Computed values

formula & case & functional & remark & infrared intensity per cell for polarization perpendicular to the surface [km/mol] \\
\hline
hydroxylated monoclinic HfO2(-111), with 2.3 terminal OH and 2.3 bridging OH per nm² & band of the bend of OH bonded to two Hf (the higher in wavenumber of 2 such; one mode per cell) at the reacting site after the step O-H* + MoF6 → O-MoF5* + HF, 1.3 nm² cell & PBEsol & not checked against measurements; other bonds also changed, which the equation doesn't show; the product may have lower forms & 1.0 \\